revPBE+D3(BJ) gives a neutral cadmium monovacancy (V_{Cd}) (site 2 of 2) in monoclinic Cd₂O₈SSe (Pm) (24-atom cell, chemical potentials of the pure elements) (remark: doubtful: it includes the strain energy of another functional's geometry) an E_f of 5.83 eV. DFT-PBE predicts that a neutral cadmium monovacancy (V_{Cd}) (site 3 of 3) in monoclinic CdS₂Zn (Pm) (24-atom cell, chemical potentials of the pure elements) has an E_f of 3.70 eV. WC gives a neutral cadmium monovacancy (V_{Cd}) (site 1 of 6) in trigonal Cd₆S₃Se₂Te (P3m1) (36-atom cell, chemical potentials of the pure elements) (remark: doubtful: it includes the strain energy of another functional's geometry) an E_f of 3.77 eV. PBE+D3 predicts that a neutral chlorine antisite on the sulfur site (Cl_{S}) in sulphohalite (ClFNa₆O₈S₂) (36-atom cell, chemical potentials of the pure elements) (remark: doubtful: it includes the strain energy of another functional's geometry) has an E_f of 9.26 eV. MACE-MPA-0 (machine-learned potential) predicts that a neutral Ni vacancy (site 2 of 4) in Ti3CoNi4Si4 (Pm) (24-atom cell, from the pure elements) has an E_f of 2.15 eV. MS2 predicts that a neutral silicon antisite on the germanium site (Si_{Ge}) (site 2 of 5) in monoclinic Ge₅Si₁₁ (Pm) (Ge-rich limit, 32-atom supercell) (remark: doubtful: it includes the strain energy of another functional's geometry) has an E_f of -0.04 eV. DFT-r2SCAN gives a neutral phosphorus self-interstitial (Pᵢ) in tetragonal AlGaP₂ (P4̄m2) (32-atom cell, chemical potentials of the pure elements) (remark: doubtful: it includes the strain energy of another functional's geometry) an E_f of 3.77 eV. DFT-PBE gives a neutral P interstitial in NaPdPSe4 (Fmmm) (28-atom cell, from the pure elements) (remark: doubtful: it includes the strain energy of another functional's geometry) an E_f of 1.08 eV. PET-OMat-S+D3(BJ) (machine-learned potential) predicts that a neutral sulfur monovacancy (V_{S}) (site 3 of 6) in trigonal Cd₅S₆Zn (P3m1) (48-atom cell, chemical potentials of the pure elements) has an E_f of 2.96 eV. DFT-PBE predicts that a neutral gallium monovacancy (V_{Ga}) (next to 4 P) in trigonal AsGa₃P₂ (P3m1) (24-atom cell, chemical potentials of the pure elements) has an E_f of 4.03 eV. DFT-PBE gives a neutral indium self-interstitial (Inᵢ) in rhombohedral AsIn₂P (R3m) (28-atom cell, chemical potentials of the pure elements) (remark: doubtful) an E_f of 2.38 eV. PET-OMat-S (machine-learned potential) gives a neutral Fe vacancy (site 1 of 2) in Fe3CoB4 (Amm2) (24-atom cell, from the pure elements) an E_f of 1.76 eV.